Computed values

amorphous indium gallium zinc oxide with an atomic ratio of In:Ga:Zn = 1:1:4, Zn atom (neighbours O at 1.92, 1.99, 2.06 and 2.16 Å; nearest metal Ga at 2.88 Å; 2.24 Å from the defect) at an O vacancy (charge +2; the missing O was bonded to 1 Ga and 3 Zn; nearest metals Zn at 2.2 Å, Zn at 2.4 Å, Ga at 2.4 Å, Zn at 2.6 Å and Ga at 3.1 Å) / r2SCAN (remark: such values missed their lab check; a learned potential made the glass) / ⁶⁷Zn C_Q: 49.9 MHz / asymmetry η<sub>Q</sub> of the quadrupole coupling tensor: 0.44